MgTiSn in #129 by r2SCAN → mass density 4.89 g cm⁻³, energy above the lowest-energy combination of other phases 32 meV per atom, crystal binding energy relative to isolated atoms 3.50 eV/atom, D(E_F) 0.38 per eV per atom